magnesium silicide (I4/mmm) by DFT (PBE) -> computed VBM–CBM gap 0.00 eV; vs lab value: Mg2Si (antifluorite, Fm-3m): band gap = 0.77 eV (0 K, indirect)
CuBe₄Al (R-3m) by r2SCAN meta-GGA -> density 3.70 g/cm³, decomposition energy (negative if stable) 11 meV per atom, E_coh 3.87 eV per atom, total DOS at the Fermi energy 0.12 per eV per atom
TaFeGe (Pnma) by r2SCAN meta-GGA -> average volume per atom 14.5 A^3/atom
GdNi₂Ge₂ (I4/mmm) by r2SCAN meta-GGA -> average volume per atom 16.1 A^3/atom
Ba3I5Cl (C2/m) by DFT (PBE) -> average volume per atom 50.8 A^3/atom
CsRbPtCd (F-43m) by r2SCAN meta-GGA -> ΔH_f 0.14 eV per atom
Rb₂Ba₂Te₃ (I2₁3) by HSE06, on r2SCAN+rVV10's cells -> HSE06 hydrostatic gap deformation potential ∂E_g/∂ln V 0.46 eV, pressure derivative of the HSE06 energy gap -18.0 meV per GPa
TlNbF₆ (R-3) by r2SCAN meta-GGA -> density 5.27 g/cm³, E_coh 4.82 eV per atom